{"compound": "ordered In₀.₂Ga₀.₄Al₀.₄P", "space_group": "R3m", "system": "using the InGa₂Al₂As₅ cell parameters", "method": "GGA-PBE", "hole effective mass (harmonic mean over directions) [m_0]": 0.177}
{"compound": "ordered Ba₀.₅Sr₀.₅Zr₀.₅Ti₀.₅O₃", "space_group": "P4₂/m", "method": "GGA-PBEsol", "remark": "doubtful", "hole effective mass (harmonic mean over directions) [m_0]": 1.243}
{"compound": "ordered AlP₀.₂₅As₀.₇₅", "space_group": "Pmm2", "system": "-1.6% (001) biaxial strain", "method": "r²SCAN", "remark": "doubtful", "hole effective mass (harmonic mean over directions) [m_0]": 0.294}
{"compound": "cubic perovskite lanthanum aluminate", "method": "PBE+D4", "remark": "doubtful", "hole effective mass (harmonic mean over directions) [m_0]": 0.910}
{"compound": "InGaAlP₃", "space_group": "P3m1", "system": "[1-100], [0001] shear strain component = +3.6%", "method": "GLLB-SC", "hole effective mass (harmonic mean over directions) [m_0]": 0.291}
{"compound": "Sn2SiGeO8", "space_group": "Pmmm", "system": "+1% uniaxial strain along [100], other dimensions held", "method": "r2SCAN+D3(BJ)", "hole effective mass (harmonic mean over directions) [m_0]": 1.740}
{"compound": "ordered Al₀.₅In₀.₅GaO₃", "space_group": "P-3m1", "system": "(10-10)-plane biaxial strain: +1.5%, cell clamped out of plane", "method": "GGA-PBEsol", "remark": "doubtful", "hole effective mass (harmonic mean over directions) [m_0]": 1.327}
{"compound": "Y₃In₂AlN₆", "space_group": "P4mm", "method": "r²SCAN", "remark": "doubtful", "hole effective mass (harmonic mean over directions) [m_0]": 0.840}
{"compound": "PbCaTi2O6", "space_group": "I-42m", "method": "GGA-PBE", "remark": "doubtful", "hole effective mass (harmonic mean over directions) [m_0]": 1.194}
{"compound": "bismuth selenochloride", "space_group": "Pnma", "system": "[010], [001] shear strain component = +3.38%", "method": "GGA-PBE", "hole effective mass (harmonic mean over directions) [m_0]": 1.003}
{"compound": "ordered Ga₀.₅Al₀.₅As", "space_group": "P3m1", "method": "GLLB-SC", "hole effective mass (harmonic mean over directions) [m_0]": 0.229}
{"compound": "1T-tin diselenide", "method": "LDA", "hole effective mass (harmonic mean over directions) [m_0]": 0.936}
{"compound": "W₃SeO₁₂", "space_group": "Pmm2", "method": "GGA-PBEsol", "remark": "doubtful", "hole effective mass (harmonic mean over directions) [m_0]": 1.658}
{"compound": "LiAsF₄", "space_group": "C2/m", "method": "r2SCAN+D3(BJ)", "remark": "doubtful", "hole effective mass (harmonic mean over directions) [m_0]": 3.622}
{"compound": "Zn₇S₅Se₂", "space_group": "I-4m2", "method": "PBEsol+U", "hole effective mass (harmonic mean over directions) [m_0]": 0.425}
{"compound": "ordered Sc₀.₅In₀.₂₅Ga₀.₁₂₅Al₀.₁₂₅N", "space_group": "Cm", "system": "+3% axial strain in the [010] direction", "method": "GGA-PBEsol", "hole effective mass (harmonic mean over directions) [m_0]": 0.566, "energy difference ΔE with respect to the unstrained lattice [meV atom⁻¹]": 9.597, "uniaxial stress (tension positive) [GPa]": 9.293}
{"compound": "pyrite-type MgTe2", "space_group": "Pa-3", "system": "+3% biaxial strain in the (111) plane", "method": "GGA-PBEsol", "remark": "doubtful", "hole effective mass (harmonic mean over directions) [m_0]": 0.510}
{"compound": "TiZrO4", "space_group": "R-3m", "system": "at 3 GPa", "method": "GGA-PBE", "hole effective mass (harmonic mean over directions) [m_0]": 0.648}
{"compound": "calcium hydride chloride", "system": "ultrathin sheet", "method": "r2SCAN+D3(BJ)-ATM+SOC", "hole effective mass (harmonic mean over directions) [m_0]": 3.605}
{"compound": "Sn2SbVO6", "space_group": "Amm2", "method": "r2SCAN+rVV10", "remark": "doubtful", "hole effective mass (harmonic mean over directions) [m_0]": 0.521}
{"compound": "Pb₃SnTi₂O₉", "space_group": "Cmmm", "method": "GGA-PBEsol", "hole effective mass (harmonic mean over directions) [m_0]": 0.491}
{"compound": "AlBNAs", "space_group": "P-6m2", "method": "PBE+D3(BJ)", "remark": "doubtful", "hole effective mass (harmonic mean over directions) [m_0]": 0.224}
{"compound": "glaserite K₁.₅Na₀.₅SO₄", "system": "-1.2% (10-10) biaxial strain", "method": "GGA-PBEsol", "remark": "doubtful", "hole effective mass (harmonic mean over directions) [m_0]": 5.315}
{"compound": "BeS₂", "space_group": "Cccm", "system": "+4.5% (001) biaxial strain", "method": "SCAN", "hole effective mass (harmonic mean over directions) [m_0]": 0.365, "energy difference ΔE with respect to the unstrained lattice [meV atom⁻¹]": 27.23, "half-trace of the in-plane stress tensor (compression negative) [GPa]": 4.231}
{"compound": "HfWO₅", "space_group": "I4mm", "system": "using the TiWO₅ cell parameters", "method": "GGA-PBE", "remark": "doubtful", "hole effective mass (harmonic mean over directions) [m_0]": 1.548}
{"compound": "orthorhombic Ba2SiO4", "space_group": "Pnma", "system": "at 6 GPa", "method": "r2SCAN+D3(BJ)", "hole effective mass (harmonic mean over directions) [m_0]": 1.920}
{"compound": "GeMoAs2F4", "space_group": "Amm2", "method": "PBE+D2", "hole effective mass (harmonic mean over directions) [m_0]": 1.731}
{"compound": "lanthanum scandate", "space_group": "P3m1", "method": "GGA-PBEsol", "hole effective mass (harmonic mean over directions) [m_0]": 1.987}
{"compound": "HgPbSe₂", "space_group": "P3m1", "method": "mBJ", "hole effective mass (harmonic mean over directions) [m_0]": 0.701}
{"compound": "ordered Mg₀.₂₅Zn₀.₇₅O", "space_group": "Cm", "method": "GGA-PBE", "hole effective mass (harmonic mean over directions) [m_0]": 0.662}
{"compound": "ZrPtS2Se2", "space_group": "P2/m", "method": "PBE+D3(BJ)", "hole effective mass (harmonic mean over directions) [m_0]": 0.471}
{"compound": "Zn₃Al₂O₆", "space_group": "R3m", "method": "GGA-PBE", "hole effective mass (harmonic mean over directions) [m_0]": 1.345}